DFT results

According to LDA, the point defect V_Y⁰ (site 3 of 3) in O₄S₃Y₄ (Amm2, No. 38) (33-atom supercell) has a computed widest band gap in the vicinity of the Fermi level of 1.234 eV and a computed E_gap (HOMO-LUMO) of 0.000 eV. In the lab, Mg3V2O8 (Cmce) shows an optical gap of 3.85 eV (fundamental absorption boundary, optical absorption). According to r2SCAN, Mg3V2O8 (Cmce) has a computed widest band gap in the vicinity of the Fermi level of 3.719 eV and a computed E_gap (HOMO-LUMO) of 3.719 eV.